Computed values

W vacancy (V_W) close to the interface between amorphous HfO₂ and the underlying monolayer WSe₂, monolayer WSe₂ side of interface 2, 3.2 Å in, site with 6 Se neighbours
functional: HSE06+D3(BJ)
remark: one site in one model; the carrier is trapped on other atoms nearby; this method missed its lab check
energy separation from the monolayer WSe₂ VBM up to the (0/-1) transition level: 0.27 eV
ε(0/-1) below the CBM of monolayer WSe₂: 1.48 eV
defect level (0/-1) above E_V of a-HfO₂: 2.56 eV
conduction band minimum of amorphous HfO₂ minus the (0/-1) charge transition level: 2.99 eV